Simulation summary

DFT (r2SCAN) gives an O atom (neighbours Ga at 1.87 Å (which has 4 O), Ga at 1.88 Å (4 O), Ga at 1.91 Å (3 O); 2.73 Å from the defect) at interstitial H (charge -1; as H on metal; nearest metals Ga at 1.6 Å, Zn at 2.2 Å, Zn at 2.8 Å, Ga at 2.9 Å and Ga at 3.0 Å) in amorphous Ga-Zn mixed oxide with a molar Ga-to-Zn ratio of 5:1 (remark: such values missed their lab check; a learned potential made the glass; usually not the lowest form at this charge) a C_Q(¹⁷O) of 6.09 MHz and an asymmetry parameter η of the electric field gradient tensor of 0.34.

DFT (r2SCAN) predicts that an O atom (bonded to 1 In and 3 Zn; 3.33 Å from the defect) at an O vacancy (charge +2; the missing O was bonded to 1 In and 3 Zn; nearest metals Zn at 2.0 Å, Zn at 2.5 Å, In at 2.5 Å, Zn at 2.9 Å and Zn at 3.2 Å) in low-density a-InGaZnO4 (ρ = 4.75 g/cm³) (remark: such values missed their lab check; a learned potential made the glass) has a C_Q(¹⁷O) of -1.29 MHz and an asymmetry parameter η of the electric field gradient tensor of 0.28.